{"compound": "pristine Ti(0001)", "system": "ordered monolayer of the phosphonic acid C10H6F17O3P (R-PO(OH)2 → RPO3H* + ½ H2, R = 1H,1H,2H,2H-perfluorodecyl), packing density 2.69 molecules/nm², 1 per supercell", "method": "r2SCAN+rVV10 on rev-vdW-DF2 geometries", "remark": "not checked against measurements; r2SCAN+rVV10's magnetism here may be an artefact", "work function of the unfunctionalized surface [eV]": 4.62}
{"compound": "pristine Ir(111)", "system": "ordered monolayer of the thiol C11H24OS (R-SH → RS* + ½ H2, R = 11-hydroxyundecyl), packing density 3.93 molecules/nm², 1 per supercell", "method": "rev-vdW-DF2", "remark": "not checked against measurements", "work function of the unfunctionalized surface [eV]": 5.78}
{"compound": "pristine Al(111)", "system": "ordered monolayer of the thiol C7H8S (R-SH → RS* + ½ H2, R = benzyl), packing density 4.84 molecules/nm², 2 per supercell", "method": "BEEF-vdW on rev-vdW-DF2 geometries", "remark": "not checked against measurements", "work function of the unfunctionalized surface [eV]": 4.29}
{"compound": "unmodified RuO2 (110) surface", "system": "ordered monolayer of the thiol C18H38S (R-SH → RS* + H*, R = octadecyl, H* on a surface anion), packing density 5.1 molecules/nm², 2 per supercell", "method": "optB88-vdW on rev-vdW-DF2 geometries", "remark": "not checked against measurements; r2SCAN+rVV10's magnetism here may be an artefact; noisy by about 0.05 eV", "work function of the unfunctionalized surface [eV]": 5.75}
{"compound": "pristine Au(111)", "system": "ordered monolayer of the sulfonic acid C4H10O3S (R-SO3H → RSO3* + ½ H2, R = butyl), packing density 4.58 molecules/nm², 1 per supercell", "method": "optB88-vdW on rev-vdW-DF2 geometries", "remark": "not checked against measurements; noisy by about 0.05 eV; without the herringbone reconstruction", "work function of the unfunctionalized surface [eV]": 5.46}
{"compound": "bare Ta(110)", "system": "ordered monolayer of the carboxylic acid C7H5F9O2 (R-COOH → RCOO* + ½ H2, R = 1H,1H,2H,2H-perfluorohexyl), 2.61 molecules per nm², 1 per cell", "method": "r2SCAN+rVV10 on rev-vdW-DF2 geometries", "remark": "not checked against measurements", "work function of the unfunctionalized surface [eV]": 5.02}
{"compound": "bare Ni(111)", "system": "ordered monolayer of the alkyne C14H26 (R-C≡CH → RCC* + ½ H2, R = dodecyl), 4.81 molecules per nm², 1 per cell", "method": "optB88-vdW on rev-vdW-DF2 geometries", "remark": "not checked against measurements; noisy by about 0.05 eV", "work function of the unfunctionalized surface [eV]": 5.39}
{"compound": "pristine Ag(111)", "system": "ordered monolayer of the carboxylic acid C12H25NO2 (R-COOH → RCOO* + ½ H2, R = 11-aminoundecyl), packing density 5.56 molecules/nm², 2 per supercell", "method": "optB88-vdW on rev-vdW-DF2 geometries", "remark": "not checked against measurements; noisy by about 0.05 eV", "work function of the unfunctionalized surface [eV]": 4.79}